DFT results

Q: What does PBEsol on HSE06 geometries give for Ge on Si's site next to interstitial Cr in diamond cubic Si (Fd-3m) (charge +1, spin 5/2, about C2v symmetry, nucleus: Si with 4 Si at 2.33 to 2.35 Å, 4.82 Å from the atom with the most spin, mean of 2 alike) (remark: the isotropic part lacks core polarization)?
A: The isotropic part of the ²⁹Si hyperfine tensor is -3.80 MHz and the axial component b of the ²⁹Si hyperfine tensor (A∥ = a + 2b) is -0.51 MHz.

Q: What does HSE06 give for the vacancy-Si pair (VO–SiAl) in corundum (Al2O3) (charge 0, spin 1/2, about C1 symmetry, nucleus: Si with 3 O at 1.78 to 1.93 Å, part of the defect and with the most spin) (remark: this charge is never the stable one; the isotropic part lacks core polarization)?
A: The isotropic part of the ²⁹Si hyperfine tensor is -1703 MHz and the axial component b of the ²⁹Si hyperfine tensor (A∥ = a + 2b) is -14.2 MHz.

Task: estimate the DD-PBE0 on HSE06 geometries result for the C-C pair (CSi–CO) in low quartz (O2Si) (charge -1, spin 1/2, about C1 symmetry, nucleus: Si with 4 O at 1.65 to 1.75 Å and 1 C at 2.08 Å, 2.08 Å from the atom with the most spin) (remark: this charge is never the stable one; the isotropic part lacks core polarization).
Answer: isotropic part of the ²⁹Si hyperfine tensor 31.3 MHz and axial component b of the ²⁹Si hyperfine tensor (A∥ = a + 2b) 1.11 MHz

Q: What does PBEsol on HSE06 geometries give for a native C interstitial (C_i) in 3C-CSi (3C polytype, charge +1, spin 1/2, about D2 symmetry, nucleus: Si with 4 C at 1.86 to 1.89 Å, 4.4 Å from the atom with the most spin, mean of 4 alike) (remark: the isotropic part lacks core polarization)?
A: The isotropic part of the ²⁹Si hyperfine tensor is -17.1 MHz and the axial component b of the ²⁹Si hyperfine tensor (A∥ = a + 2b) is -1.73 MHz.